First-principles data

## TaRhCu2Ni2 (Imm2)
hybrid DFT (HSE06) results
lowest optical phonon at the zone centre (negative if imaginary): 80.47 cm⁻¹

## SnPd2 (P63/mmc)
PET-OMat-S (machine-learned potential) results
elastic constant C44: 19.15 GPa
Poisson's ratio (Hill average): 0.405
longitudinal speed of sound in a polycrystal: 4.021 km/s
transverse speed of sound in a polycrystal: 1.607 km/s
elastic Debye temperature: 209.8 K

## Ga3B2P2Sb3 (I-4m2)
DFT (PBEsol) results
theoretical band gap: 0.00 eV

## Au2Ge (Fm-3m)
DFT (r2SCAN) results
elastic constant C44: 14.69 GPa
Poisson's ratio (Hill average): 0.444
longitudinal speed of sound in a polycrystal: 3.028 km/s
transverse speed of sound in a polycrystal: 0.964 km/s
elastic Debye temperature: 121.8 K

## Al2AgCuS3Te (Cm)
PBEsol+D3(BJ) results
remark: doubtful
hole mass (harmonic mean over directions): 0.487 m_e

## ZnSn2Mg3O6 (P4mm), external pressure of 4.5 GPa
r²SCAN+D3(BJ) results
remark: doubtful
electron effective mass: 0.64 electron masses

## AuCoCl3 (Cmc21), on the lattice of AgCoCl3
r²SCAN+D3(BJ) results
electron effective mass: 2.35 electron masses

## InScTe3 (Cmc21)
r²SCAN+D3(BJ) results
hole mass (harmonic mean over directions): 0.404 m_e

## Sr4GeSeBr2 (P2/m)
PET-OMAD-S (machine-learned potential) results
shear modulus (Hill average): 14.61 GPa
Young's modulus (Hill average): 36.29 GPa
Poisson's ratio (Hill average): 0.242
longitudinal speed of sound in a polycrystal: 3.181 km/s
transverse speed of sound in a polycrystal: 1.855 km/s
elastic Debye temperature: 192.2 K

## Pb2TiLiO6 (R3), uniaxially strained by +3% along [1-100]
SevenNet-0 (machine-learned potential) results
volume: 13.1 Å³ per atom

## Co2ZrSi2 (I4/mmm), -3% uniaxial strain along [100]
PET-OMat-S (machine-learned potential) results
energy relative to the unstrained cell: 8.181 meV/atom
uniaxial stress, positive in tension: -6.156 GPa

## UFeAs2 (P4/nmm), +1% uniaxial strain along [100]
DFT (r2SCAN) results
magnetic moment: 0.42 μB per atom